First-principles data

transition-state theory on rev-vdW-DF2//r²SCAN+rVV10 predicts that Mo(CO)6 adsorbed on a full inhibitor layer of bis(dimethylamino)dimethylsilane (bound by SiMe2(NMe2)2 + H* → SiC4H12N* + C2H7N; 1.8 per nm²) on a-Al2O3 slab with 7.2 surface OH per nm² (1.11 nm² cell, gas at 10 Pa) (remark: not checked against measurements; one patch of a glass that a learned potential made; the slab has a lower form; with estimated vibrations) has a log10 of the equilibrium fractional coverage by the intact molecule, ignoring reactions (250 °C) of -9.2.